Si4O5N2 (amorphous), reaction Si-N + NH3 → Si-NH2 + H-N of one molecule with one Si-N bond, one representative bond, length 1.71 Å, reacting Si center with 1 O and 3 N neighbors, departing N with 3 Si at 113° and 119° relative to the bond; r2SCAN+rVV10 (remark: a learned potential made the glass; other bonds change too); ZPVE contribution to the reactant-complex energy (w.r.t. the infinitely separated molecule and glass): 0.15 eV
organosilica glass (SiCOH) with Si:CH3 = 3:1 (model composition Si30C10O55H30), reaction Si-CH3 + NH3 → Si-NH2 + CH4 of one molecule with one Si-CH3 bond, for one representative 1.83 Å Si–C bond, attacked Si coordinated by 3 O and 1 C, leaving C by 3 H and 1 Si, at 108°, 112° and 113° to the breaking bond; r2SCAN+rVV10 (remark: the glass is a bond-switching model); ZPVE contribution to the reactant-complex energy (w.r.t. the infinitely separated molecule and glass): 0.07 eV; zero-point energy correction to the transition-state energy relative to the free gas and the empty glass: -0.06 eV; reaction zero-point correction ΔZPE (vs. free gas and empty glass, by-product outgassed): -0.01 eV